Q: What does hybrid DFT (HSE06) give for a Ti-for-Ga substitution (TiGa) in zincblende gallium(III) arsenide (F-43m) (charge -1, spin 1, about Td symmetry, nucleus: As with 3 Ga at 2.42 to 2.43 Å and 1 Ti at 2.54 Å, 2.54 Å from the atom with the most spin, mean of 4 alike) (remark: the isotropic part lacks core polarization; in a test radical the isotropic part was over 25% off the all-electron value)?
A: The principal ⁷⁵As hyperfine value (smallest in size) is -44.3 MHz, the principal ⁷⁵As hyperfine value (middle in size) is -44.3 MHz and the principal ⁷⁵As hyperfine value (largest in size) is -49.1 MHz.